Computed values

* Cu1 Ga2 Mn1 Pt4 in #123: r2SCAN density of states at the Fermi level with spin-orbit coupling 0.31 per eV per atom